clean Cu(111), ordered monolayer of the phosphonic acid C6H7O3P (R-PO(OH)2 → RPO3* + H2, R = phenyl), 2-molecule cell, 4.55 molecules/nm²
functional: rev-vdW-DF2
remark: this kind of calculation missed its lab check
monolayer thickness (from the uncoated surface's top atom to the molecules', not counting H): 6.9 Å